HfPd₉Zn₂ intermetallic (space group P4/mmm, No. 123), In-on-Zn substitution, 1/4 substitution; DFT (PBEsol); density of electronic states g(E) within roughly 0.4 eV on either side of the Fermi level 0.755 states/eV per atom
Mn₃TeO₈ (space group P2, No. 3); r2SCAN meta-GGA; density of electronic states g(E) within roughly 0.4 eV on either side of the Fermi level 0.197 states/eV per atom; spin polarization around the Fermi energy 99.38 %; maximum local spin moment 3.424 Bohr magnetons
Ca₂CoC₂N₂ (space group C2/c, No. 15), Mn-on-Co substitution, 1/4 substitution; HSE06 hybrid DFT; density of electronic states g(E) within roughly 0.4 eV on either side of the Fermi level 0.086 states/eV per atom; spin polarization around the Fermi energy 85.86 %; net spin magnetisation per cell 2 Bohr magnetons; maximum local spin moment 0.990 Bohr magnetons
Ta₇Mo intermetallic (space group C2/m, No. 12), Hf-on-Ta substitution (next to 8 Ta), 1/28 substitution; DFT (PBEsol); density of electronic states g(E) within roughly 0.4 eV on either side of the Fermi level 1.205 states/eV per atom